Calculated properties

[r²SCAN] TiRb2Te3O12 (R-3m, no. 166): net magnetization = 0.0 Bohr magnetons per atom